crystal; space group; expt.; functional; calculated band gap [eV]
tetragonal SrOs₂P₂; I4/mmm; -; HSE; 0.00
triclinic RbTiBr₃; P1̄; -; HSE; 2.65
triclinic C₂₂H₁₈N₄O₂S₂; P1̄; -; HSE; 2.77
monoclinic Ca₅GaCl₅; C2/m; -; HSE; 1.02
KNaMgTe2; I-4m2; -; HSE; 2.53
MnO2; R-3m; MnO2 (β, P42/mnm): band gap 0.26 eV; HSE; 3.29
tetragonal GdYO₂Te; I4mm; -; HSE; 1.82
orthorhombic RuOBrCl; Imm2; -; HSE; 1.98
orthorhombic NbRhGe; Pnma; -; HSE; 0.00
monoclinic Na₅CaTaP₄; Cc; -; HSE; 2.09
rhombohedral Li₂ZrCl₆; R3̄; -; r2SCAN+rVV10; 3.94
tetragonal CaSc₄Rh₅; P4/mmm; -; r²SCAN; 0.00